Computed values

Crystal  Space group  System  Theory  Remark  Result
3C-SiC  -  F$_\text{i}$, defect charge of -1  HSE06 (partly with r2SCAN force constants) + T-matrix  not checked against measurements; the defect's scattering is probably a little low; a charged defect's resonance can depend on the cell's size  lowest resonant phonon-scattering frequency (sharp or broad, from the scattering phase shifts) 13 THz
amorphous GaZnO_x (Ga/Zn = 1/5)  -  O atom (bonded to 1 Ga and 3 Zn; 2.95 Å from the defect) at interstitial H (charge -1; as H on metal; nearest metals Zn at 1.7 Å, Zn at 2.0 Å, Zn at 2.4 Å, Zn at 2.5 Å and Zn at 2.9 Å)  LAK on r2SCAN geometries  such values missed their lab check; a learned potential made the glass; usually not the lowest form at this charge  quadrupole coupling C_Q of ¹⁷O -2.73 MHz
bilayer of MoSiGeN4 (N-Si-N-Mo-N-Ge-N from the bottom) on WSi2N4 in AbBcBbA BcCaCcB stacking  -  stacking listed bottom to top, anions in uppercase, layers strained to a common in-plane lattice constant  HSE06-D3(BJ) on r2SCAN+rVV10 geometries  not checked against measurements  electrostatic potential step (vacuum above minus below) -442.8 mV
cubic InP  F$\bar{4}$3m  (S$_\text{P}$–N$_\text{P}$) defect complex, charge +1, atom: S with 4 In at 2.64 to 2.70 Å, part of the defect  PBEsol ΔSCF on r2SCAN geometries  such values missed their lab check, which had only other elements; one k-point can split like atoms by about 0.3 eV  core-level S 2p binding-energy shift (relative to S on P's site at charge +1) -0.06 eV
amorphous SiO2 with 4.1 OH per nm²  -  band of the O-H stretch of weakly hydrogen-bonded OH bonded to Si (one mode per cell) at the reacting site after the step O-H* + O-MoOCl3* → (O)2MoOCl2* + HCl (earlier: MoOCl4 binds at O-H and loses Cl as HCl), 1.5 nm² cell  r2SCAN+rVV10  such values missed their lab check in r2SCAN+rVV10; one small patch, and a learned potential made the glass; the product may have lower forms  harmonic wavenumber 3618 cm-1; harmonic wavenumber with D in place of H 2633 cm-1
zinc-blende ZnSe  F$\bar{4}$3m  I$_\text{Se}$  DD-RSH-CAM + a hydrogenic model with r2SCAN's band mass  this method missed its lab check  transition level above valence band (+1/0) 3.06 eV; transition level below conduction band (+1/0) 0.02 eV
theta-Al$_2$O$_3$  -  interstitial Au (Au$_\text{i}$) diffusion, path: the lowest for long-range travel along one line, charge +1  DFT-PBEsol  a rival form or path lies close; not checked against measurements  migration volume (positive if pressure raises the barrier) 1.2 Å³; slope of the migration barrier with tensile biaxial strain in the (001) plane -12 meV/%; slope of the migration barrier with tensile strain under uniaxial stress along [100] 27 meV/%
Si(100)-(2×1) with every dimer capped by one OH and one H, the OH groups aligned on one side of the row  -  C atom (bonded to 3 H and B; one of 3 alike) of intact adsorbed BMe3, adsorbed at a surface density of 0.85 × 10¹⁴ per cm²  r2SCAN on r2SCAN+rVV10 geometries  the surface is metastable, as it has a lower form  Bader charge of C (ground state) -0.58 e; Bader charge of C (with the core hole, counting its charge) -1.34 e; adsorbate's gain of Bader electrons with the core hole (which overstates the charge transfer) 0.09; range of the initial-state C 1s shifts over the like atoms (highest less lowest) 0.32 eV
heavily doped InGaZnO$_4$ (R3m) in which 1.4×10²¹ tantalum atoms per cm³ replace 11.1% of the gallium atoms  -  crystal with Ga and Zn in separate layers, periodic array of neutral dopants, at the undoped r2SCAN lattice, a competing form, site symmetry 1  DFT-r2SCAN  not checked against measurements  energy relative to the preferred form with site symmetry m 0.12 eV; mean nearest-neighbor distance of Ta 1.964 Å; shortest nearest-neighbor distance of Ta 1.917 Å; longest nearest-neighbor distance of Ta 2.032 Å; displacement of Ta from the lattice site 0.19 Å; magnetic moment per dopant 0.79 μB
dissociation step Si$_2$H$_6$(ad) → 2 SiH$_3$(ad) on Ru(0001) initially covered with 1.9 × 10¹⁴ acac per cm²  -  1.59 nm² cell, acac: acetylacetonate  rev-vdW-DF2  this method missed its lab check on clean surfaces' barriers; an adsorbate has partly split; it may split as it lands; the barrier may be too high, as the path starts above the reactants' lowest state; an earlier saddle may be higher  activation barrier from the adsorbed reactant 0.94 eV
ScAl  Pm-3m  free-standing 1.43 nm thick (110) film, 6 atomic layers, 300 K, current along [1-10]  PBEsol on rescaled r2SCAN geometries  not checked against measurements  ballistic conductance per width (Fermi level shifted by -0.2 eV) 6.73 G₀/nm; ballistic conductance per width (Fermi level shifted by -0.1 eV) 6.21 G₀/nm; ballistic conductance per width (Fermi level shifted by +0.1 eV) 7.20 G₀/nm; ballistic conductance per width (Fermi level shifted by +0.2 eV) 7.92 G₀/nm
(111)-oriented BaF$_2$ surface  -  reaction Ba(CO)2* + 2 F* → Ba vacancy + BaF2(CO)2(g) at a top Ba atom (originally bonded to 7 F), simulation cell with a 1.48 nm² cross-section parallel to the surface  rev-vdW-DF2//r2SCAN+rVV10  not checked against measurements; a state may be metastable  desorption energy of the etch product 5.31 eV